Calculated properties

| compound | space group | system | theory | remark | result |
|---|---|---|---|---|---|
| zinc-blende ZnS | F-43m | Zr on Zn's site, with the pure elements as reservoirs | r2SCAN with HSE06 band edges | not checked against measurements | ΔH$_{f}$ (E$_{F}$ = E$_{VBM}$ + E$_{g}$/2) 0.01 eV; favoured charge state with the Fermi energy at the middle of the band gap 2 e |
| bare Co(0001) following chlorine adsorption, 1.6 × 10¹⁴ cm⁻² Cl added | - | reaction 1/2 Cl2(g) → Cl(surface), 0.63 nm² surface cell | r2SCAN+rVV10 | this method missed its lab check | coverage-averaged reaction energy, 0 → this coverage -2.69 eV |
| α-quartz SiO$_{2}$ | No. 154 | magnesium-sodium pair ($\mathrm{Mg_{Si}}$–$\mathrm{Na_{i}}$), defect charge of -1 | r²SCAN | - | Bader partial charge q on one oxygen atom lying 3.0 Å from the defect center -1.64 e; Bader partial charge q on one silicon atom lying 3.0 Å from the defect center 3.24 e; Bader partial charge q on one oxygen atom lying 3.1 Å from the defect center -1.60 e; Bader partial charge q on one oxygen atom lying 3.5 Å from the defect center -1.64 e; Bader partial charge q on one oxygen atom lying 3.7 Å from the defect center -1.64 e; Bader partial charge q on one silicon atom lying 3.7 Å from the defect center 3.25 e |
| monoclinic HfO2 | P21/c | C on O's site next to Zr on Hf's site, charge +3, spin 1/2, on the O site with 3 Hf at a mean 2.08 Å, about C1 symmetry, nucleus: O with 1 C at 1.40 Å and 3 Hf at 2.19 to 2.60 Å, 1.4 Å from the atom with the most spin | r2SCAN on HSE06 geometries | - | ¹⁷O quadrupolar coupling constant C$_{Q}$ -7.95 MHz; N↑ − N↓ in the atom's Voronoi cell 0.093 electrons |
| α-Al2O3 | R-3c | Re on Al's site, charge +4, atom: Re with 6 O at 1.82 to 1.94 Å, part of the defect | r²SCAN | - | net Bader charge on Re in the ground state 2.95 e |
| the reactant complex of the gas-phase protolysis MoH2(EtCp)2 + HCOOH → MoH(EtCp)2(HCOO) + H2 | - | singlet | ωB97X-D3(BJ) | - | hydrogen–hydrogen distance for the bond formed by the reaction 1.73 angstrom; bond order (Mayer) of the H-H bond created by the reaction 0.04 |
| the aqueous cleavage of the Al-O bond of AlCl2(H2O)-OAl(OH)2(H2O) (a cluster model of Al2O3) by H2O2 (keeping its O-O bond) | - | 3 further explicit waters, etchant at 1 mol/L, a path on which the metal first binds the new group | LC-ωPBE-D3(BJ)/SMD//B3LYP-D4 | this method missed its lab check; the metal has fewer neighbors than in many solids, so may react far more easily than its film; the metal may hold too few waters; ωB97M-V's barriers on metals are below measured ones; forms with a further bridge, which can be much lower, were left out | Δ‡G at 25 °C (greatest increase from the reactants or any preceding local minimum) 57.2 kJ/mol; log10 of the reaction rate per bond in 1/s from the Eyring equation at 25 °C with 1 M etchant 2.8 |
| amorphous In-Ga-Zn oxide (In:Ga:Zn = 2:1:2) | - | O atom (bonded to 1 In and 2 Zn; to 1 In and 3 Zn without the defect; 1.89 Å from the defect) at an O vacancy (charge +2; the missing O was bonded to 3 In and 1 Zn; nearest metals Zn at 2.0 Å, In at 2.2 Å, In at 2.6 Å, Zn at 2.8 Å and In at 3.2 Å) | r²SCAN | not checked against measurements; a learned potential made the glass; without the cell's charged background, about 0.2 eV higher per unit of positive charge; with the core hole its sign may differ | O 1s XPS binding energy shift (initial-state approximation) referenced to the mean of all O sites in the defect-free film 0.21 eV; initial-state contribution to the O 1s binding energy shift, referenced to the same atom with no defect present -0.28 eV |
| RuO$_{4}$ on the fully Si–Cl terminated Si(111) surface | - | adsorbed as the whole molecule, 0.87 per square nanometre | ωB97M-V//r2SCAN+rVV10 | not checked against measurements; at best metastable, as a reacted form is lower in r2SCAN+rVV10 | E$_{slab}$+ads − E$_{slab}$ − E$_{ads}$,free -0.26 eV |
| a-InGaZnO (In:Ga:Zn = 1:1:2) | - | O atom (neighbours Ga at 1.83 Å (which has 4 O), Zn at 1.89 Å (3 O), In at 2.11 Å (5 O); 3.67 Å from the defect) at an O vacancy (charge +2; the missing O was bonded to 1 In and 2 Zn; nearest metals Zn at 2.0 Å, Zn at 2.4 Å, In at 2.7 Å, Ga at 3.1 Å and Ga at 3.5 Å), 1 eV smearing, energy calibration from the experimental ZnO peak position | r2SCAN with half a core hole | such values missed their lab check; a learned potential made the glass | onset energy of the oxygen K-edge NEXAFS spectrum at the 0.25 Mb level 531.87 eV; absorption-weighted mean photon energy ⟨E⟩ at the O K edge from 528 to 548 eV 539.06 eV; E$_{peak}$ (O K-edge XAS, peak 1 of 5) 534.9 eV; O K-edge photoabsorption peak location (no. 2 of 5) 537.4 eV; E$_{peak}$ (O K-edge absorption, peak 3 of 5) 539.9 eV; O K-edge NEXAFS peak position (4th of 5) 542.4 eV |
| O vacancy with added H and F near the interface of amorphous Al2O3 on β-Ga2O3(-201) | - | 1.1 Å inside β-phase Ga$_{2}$O$_{3}$ from interface #1 | HISS | one site in one model; shallow levels aren't counted; its depth differs with its charge | stable charge across the gap of β-Ga2O3 2 e |
| a-InGaZnO (In:Ga:Zn = 5:1:6) | - | Zn atom (bonded to 4 O; 2.53 Å from the defect) at interstitial H (charge -1; as H on metal; nearest metals Zn at 1.7 Å, Zn at 1.9 Å, In at 2.3 Å, Zn at 2.5 Å and Zn at 3.1 Å) | LAK on r2SCAN geometries | such values missed their lab check; a learned potential made the glass; usually not the lowest form at this charge; includes a lasting rearrangement of the glass | ⁶⁷Zn quadrupole coupling constant (C_Q) -16.9 MHz |
| AuAl2 | Fm-3m | free-standing 0.21 nm thick (110) film, 1 atomic layer, 300 K, current along [001] | PBEsol on rescaled r2SCAN geometries | not checked against measurements | ballistic conductance normalised to width 3.64 G₀/nm; area-normalized ballistic conductance 1.33 ×10¹⁵ S/m²; ratio of ballistic conductance per cross-sectional area to that of the bulk 1.79; conductivity relative to bulk at the same constant relaxation time 1.29 |
| reaction AlI* + H* → Al* + HI* on Al/Cu-terminated θ-CuAl2(101) | - | - | harmonic transition-state theory on r2SCAN+rVV10//rev-vdW-DF2 | the same calculation in rev-vdW-DF2 missed its lab check on barriers; only an estimate, as no saddle converged | lg(k$_{f}$/s⁻¹) at 200 °C, site-normalised, unit coverages -7.7; lg(k$_{f}$/s⁻¹) at 300 °C, site-normalised, unit coverages -4.0; lg(k$_{f}$/s⁻¹) at 400 °C, site-normalised, unit coverages -1.4; common logarithm of the rate constant of the back reaction in s⁻¹ per site, at 300 °C and unit coverages 10.1 |
| amorphous InGaO_x (In/Ga = 1/5) | - | Ga atom (bonded to 5 O; 3.92 Å from the defect) at an O vacancy holding one H (charge -1; as H on metal; the missing O was bonded to 1 In and 2 Ga; nearest metals Ga at 1.4 Å, Ga at 1.6 Å, In at 2.4 Å, Ga at 2.9 Å and Ga at 3.4 Å) | HSE06 on r2SCAN geometries | such values missed their lab check; a learned potential made the glass; metals trap two of the electrons, and in HSE06 such forms are almost never as stable as charge +1 | C_Q (e²qQ/h) of ⁷¹Ga -11.4 MHz |
| adsorbate-free AlN(10$\bar{1}$0) | - | gain peak (mostly the antisymmetric C-H stretch of CH3 bonded to N; the 4th highest in wavenumber of 4 such) in the infrared difference spectrum (after less before, reacting groups only, field normal to the surface, 20 cm-1 line width) of the step Hf(NMe2)4 → Hf(NMe2)3* + NMe2*, cell area 0.9 nm² | r2SCAN+rVV10 | the product may have lower forms | harmonic wavenumber 2963 1/cm |
| F-43m phase of ZnTe with Br-for-Te substitution at 6.25% of the Te positions (doping level 1.1×10²¹ cm⁻³) | - | periodic doping, neutral charge state, lattice vectors held at pristine r2SCAN+rVV10 values, SOC off | HSE06 on r2SCAN geometries | this method missed its lab check | calculated dopant-induced band-gap change ΔE$_{g}$ between host-derived band edges -0.202 eV |
| amorphous GaZnO_x (Ga/Zn = 2/1) | - | Zn atom (bonded to 4 O at 1.88 to 2.01 Å), undefected host, quenched structure no. 7 | LAK on r2SCAN geometries | such values missed their lab check; a learned potential made the glass | ⁶⁷Zn quadrupole coupling constant (C_Q) -27.3 MHz |
| bare Ta(110) | - | F atom (bonded to 3 Ta of the surface) of reacted HF (split into F (on Ta) and H (on Ta)), coverage 0.81 per nm² | r2SCAN ΔSCF on r2SCAN+rVV10 geometries | not checked against measurements; other products may be lower | F 1s BE shift (after adding the work function of the surface without adsorbates, reference: F attached to H in HF vapor) -4.08 eV; F 1s BE shift, initial-state part (adsorbate-free surface WF added, reference: F bonded to H in gas-phase HF) 1.52 eV; electronic relaxation part of the work-function-corrected fluorine 1s XPS shift vs. F attached to H in HF vapour (Φ of the adsorbate-free surface added) -5.60 eV |
| amorphous GaZnO_x (Ga/Zn = 1/1) | - | O atom (bonded to 3 Ga and 1 Zn; 3.47 Å from the defect) at an O vacancy (charge +2; the missing O was bonded to 2 Ga and 1 Zn; nearest metals Zn at 1.6 Å, Ga at 2.2 Å, Ga at 2.6 Å, Zn at 3.2 Å and Ga at 3.3 Å) | r²SCAN | such values missed their lab check; a learned potential made the glass; includes a lasting rearrangement of the glass | oxygen-17 quadrupolar coupling C_Q 2.47 MHz; electric field gradient asymmetry parameter 0.13 |
| low-density amorphous structure of InGaZnO$_{4}$ at 5.53 grams per cubic centimetre | - | metal atom (of those within 4 Å) whose 1s level changes most at interstitial H (charge +1) | r2SCAN ΔSCF | not checked against measurements; a learned potential made the glass; without the cell's charged background, about 0.2 eV higher per unit of positive charge; some sites include a lasting rearrangement of the glass | average Ga 2p binding energy shift for 12 sites occupied by Ga, with respect to the Ga average in the defect-free film 0.24 eV; Ga 2p BE shift vs. the defect-free film's Ga mean (lowest of 12 Ga sites) -0.13 eV; Ga 2p chemical shift with respect to the average Ga 2p binding energy in the defect-free film, highest of 12 sites where that atom is gallium 0.72 eV; Ga 2p core-level shift (CLS) averaged over the 9 sites with 4 O as bonded neighbours and referenced to the mean Ga binding energy in the defect-free film 0.29 eV; Ga 2p core-level shift (CLS) averaged over the 3 sites with 5 O as bonded neighbours and referenced to the mean Ga binding energy in the defect-free film 0.09 eV; average In 3d binding energy shift for 12 sites occupied by In, with respect to the In average in the defect-free film 0.25 eV |
| *CH$_{3}$NH → *CH$_{2}$NH + *H on NiAl(100) (Al-terminated) | - | - | rev-vdW-DF2 | the barrier may be too low, as DFT didn't follow the whole path | d(C–H) at the transition state for the bond being cleaved 1.93 angstrom; imaginary frequency of the transition state (magnitude, rigid slab) 216 1/cm; net Bader charge of the adsorbate at the transition state -0.93 e; ZPVE correction to the forward barrier height -0.16 eV |
| RuCp2 adsorbed on bare TiN(111), ending in Ti | - | adsorbed as the whole molecule, 1.08 per square nanometre | r2SCAN+rVV10 | partly dissociated, with a bond stretched by over 18%; may include a change of the slab's magnetic state; the slab's magnetism is unchecked; the slab's magnetism is probably much exaggerated; at best metastable, as a reacted form is lower in r2SCAN+rVV10 | Q$_{Bader}$(adsorbate), net -3.41 e; change in work function on adsorption (ΔΦ) -1.13 eV; magnitude of the net Hirshfeld spin moment on the adsorbate 0.06 μB |
| alpha-quartz GeO2 | P3121 | Au on Ge's site | r2SCAN with HSE06 band edges | spin-orbit coupling matters here, and is left out; less sure for a partly filled d or f shell; a charge may not be stable; the host's gap may be too narrow | transition level ε(1+/0) measured from the VBM 1.44 eV; donor ionization energy (1+/0) 4.05 eV |
| ZnO(10$\bar{1}$0) (wurtzite), fluorinated, 11.9 F per square nanometre | - | surface F atom (bonded to Zr of the adsorbate; 0.1 Å below the adsorbate-free surface's top heavy atom; one of 2 alike) beside reacted ZrCl4 (split into Cl3F2Zr (with F2 from the slab, on O and Zn) and Cl (on Zn)), surface coverage 0.75 nm⁻² | HSE06 ΔSCF on r2SCAN+rVV10 geometries | its lab check passed, but had no case like this; the surface is metastable, as it has a lower form; other products may be lower | binding energy E$_{b}$ of the fluorine 1s level with respect to the vacuum level of the surface without adsorbates (calibrated to one measured line) 691.32 eV |
| interstitial O in amorphous Ga-Zn-O with an Ga/Zn atomic ratio of 1/5 | - | at a site where it relaxes in charge state 0 to a peroxide ion, with O–Zn bonds of 2.02, 2.03 and 2.10 Å on one O and 1.96 and 2.16 Å on the other | HSE06 (relaxed in HSE06) | a learned potential made the glass; not checked against measurements, and a related check on crystals missed; one site in one model; includes a lasting rearrangement of the glass | transition level ε(0/1-) measured down from the CBM 0.85 eV; acceptor ionization energy (0/1-) 1.67 eV |
| Al7BN8 | Cm | interstitial Mo, an ordered alloy | DD-RSH-CAM | a lower state may be missing; less sure for a partly filled d or f shell; this method missed its lab check | acceptor ionization energy (0/1-) 4.68 eV; transition level ε(0/1-) measured down from the CBM 1.22 eV |
| SiHCl$_{3}$* → SiHCl$_{2}$* + Cl* over Ni/Si-terminated NiSi(111) carrying 1.9 dmap/nm² | - | 1.54 nm² cell, dmap: 1-dimethylamino-2-propoxide | rev-vdW-DF2 | this method missed its lab check on clean surfaces' barriers; the layer has a lower arrangement that the search missed; the saddle is mainly another motion than the bond's breaking | activation barrier relative to the adsorbed reactant 0.44 eV; E$_{a}$ of the reverse step, with the products adsorbed apart as the reference 1.99 eV |
| amorphous In-Ga-Zn oxide (In:Ga:Zn = 3:1:1) | - | In atom (bonded to 6 O; 3.74 Å from the defect) at an O vacancy with one H 3.6 Å away (charge -1; as H on metal; the missing O was bonded to 3 In; the metals nearest to the vacant site are Ga at 1.7 Å, In at 1.7 Å, In at 2.3 Å, In at 3.1 Å and In at 3.1 Å) | r²SCAN | such values missed their lab check, which had only other elements; a learned potential made the glass; it may ionize in a larger cell; metals trap two of the electrons, and in HSE06 such forms are almost never as stable as charge +1 | ¹¹⁵In quadrupolar coupling constant C_Q -213 MHz; electric field gradient asymmetry parameter 0.72 |
| rutile TiO2 with 1 La for Ti and 1 Cl for O in 16 formula units | - | lowest arrangement found, stress-free, space group Cm | r2SCAN+rVV10 | not checked against measurements; the rutile cell can't hold a distortion that may lower it; its symmetry isn't settled | O contribution to the valence band maximum 0.93; Cl contribution to the valence band maximum 0.05; fractional contribution of titanium to the conduction band edge 0.94; fractional contribution of oxygen to the conduction band edge 0.06 |
| (2×2)-O/Ru(0001), 0.25 ML in hcp hollow sites | - | band of the symmetric Ru-N stretch of N bonded to two C and two Ru (mixed with the motion of the slab's own bonds; skeletal bend at N bonded to two C and two Ru; one mode per cell) at the reacting site after the step Ti(NMe2)4 → Ti(NMe2)3* + NMe2*, cell area 1.0 nm² | r2SCAN+rVV10 | the product may have lower forms | mean bond distance of the stretching bonds 2.119 angstrom; Cartesian spring constant between the bonded atoms along the internuclear axis 5.8 eV/Å²; share of the assigned vibration in the band 31 % |
| aqueous [Sc(C2O4)(OH)(H2O)4] | - | pentagonal bipyramidal, singlet, ligand bound by 2 carboxyl O; ligand, in any protonation state: oxalate | B3LYP-D4/C-PCM with no outer waters | - | distance from the most positive H to its bonded O atom 0.970 angstrom; zero-point energy correction 355.4 kJ/mol; Sc coordination number 7 |